Mg8NiRh3 in C2/m by r²SCAN => average nearest-neighbor distance around Rh (CN = 8) 2.657 Å, average nearest-neighbor distance around Ni (CN = 8) 2.654 Å